vdW-DF-C09 predicts that MgHgS2 in R-3m (at 4 GPa) has a computed Eg of 1.0 eV.

vdW-DF-C09 predicts that NaCuHgSnSe4 in I-4 (-1.2% biaxial strain in the (110) plane) has an energy relative to the unstrained structure of 1.926 meV/atom and a mean biaxial stress (tension positive) of -0.751 GPa.

r²SCAN gives Ni2PdSn in P4/mmm a compression modulus of 179 GPa.

r²SCAN gives lead bromide (PbBr2) in Fm-3m (remark: without LO-TO splitting) an ω_max(Γ) of 116 cm^-1.

HSE06 predicts that CdZrGeO5 in C2/c has a ⟨dNN⟩ (Zr site, 6-fold coordination) of 2.087 Å.

HSE06 gives galena (lead sulfide) in Fm-3m (+1% uniaxial strain along [110]) a lowest optical-branch frequency at the BZ center (negative for an imaginary mode) of 21.99 cm^-1.

r²SCAN gives Ta2AuZn in P4/mmm a phonon resistivity ρph parallel to c at room temperature of 28.42 uOhm cm and a dimensionless electron–phonon coupling λel-ph of 0.696.

HSE12 gives K2Li2ZrSe4 in C2/m a computed Eg^dir of 1.982 eV.

GFN1-xTB (tight binding) predicts that Ga3BP4 in Pmm2 has a lowest optical-branch frequency at the BZ center (negative for an imaginary mode) of 81.34 cm^-1.

SevenNet-0 (machine-learned potential) gives PbBiF5 in C2/c (remark: without LO-TO splitting) an ω_max(Γ) of 468 cm^-1.

GGA-PBEsol predicts that CrLi8 in I4/mmm (on the lattice of CrAu8) has a DOS near EF (about ±0.2 eV) of 0.413 states/eV per atom, a DOS spin polarization near EF of -13.99 % and a maximum spin magnetic moment on a single atom of 4.166 μ_B.

PET-OMAD-S (machine-learned potential) gives MgMoO4 in Cmcm (remark: without LO-TO splitting) an ω_max(Γ) of 945 cm^-1.